First-principles data

Within LC-ωPBE-D3(BJ)/SMD//B3LYP-D4, the aqueous cleavage of the Ge-H bond of Ge(GeH3)3-H (a cluster model of germanium) by F⁻ with NH4⁺ (direct reaction with 1 M pre-associated etchant without forming an adduct, 3 extra explicit solvent waters) (remark: this method missed its lab check; ωB97M-V's barriers for Ge and SiGe are far above those from measured etch rates) is found to have a Gibbs free energy barrier at 25 °C (largest rise from the reactants or any preceding minimum) of 156.4 kJ/mol and a log10(k_Eyring/s⁻¹) per bond at 25 °C with 1 mol/L pre-associated etchant of -14.6.
the oxidative reaction of H2O2 with the Si–H bond of the silicon model cluster SiH(SiH3)2–H in aqueous medium (explicit solvation by 6 further H2O, 1 mol/L etchant, a pathway other than the lowest identified, oxidation proceeding in one step) was studied in LC-ωPBE-D3(BJ)/SMD//B3LYP-D4 (remark: this method missed its lab check), where its Gibbs free energy barrier at 25 °C (largest rise from the reactants or any preceding minimum) equals 167.4 kJ/mol.